DFT results

| compound | case | functional | result |
|---|---|---|---|
| Zn-Hf co-doped h-BN-like GaN (12.5% Zn, 12.5% Hf of cation sites), constrained to be planar | stress-free, one quasi-random Ga36Zn6Hf6N48 cell | r2SCAN+rVV10 | average Bader charge of Ga 1.69 e; average Bader charge of Hf 2.37 e; average Bader charge of Zn 1.14 e; average Bader charge of N -1.71 e |
| Ca-Ti co-doped h-BN-like GaN (12.5% Ca, 12.5% Ti of cation sites), constrained to be planar | stress-free, one quasi-random Ga36Ca6Ti6N48 cell | r2SCAN+rVV10 | average Bader charge of Ga 1.67 e; average Bader charge of Ti 2.06 e; average Bader charge of Ca 1.43 e; average Bader charge of N -1.69 e |
| wurtzite GaN with Mg on 16.7% of the cation sites and Hf on 16.7% of the cation sites | (0001) film at -2% biaxial strain, one quasi-random Ga32Mg8Hf8N48 cell | r2SCAN+rVV10 | average Bader charge of Ga 1.65 e; average Bader charge of Mg 1.69 e; average Bader charge of Hf 2.31 e; average Bader charge of N -1.77 e |
| GaN (wurtzite), Y content 33.3% of cation sites | (0001) film at -2% biaxial strain, one quasi-random Ga32Y16N48 cell | r2SCAN+rVV10 | average Bader charge of Ga 1.62 e; average Bader charge of Y 1.97 e; average Bader charge of N -1.73 e |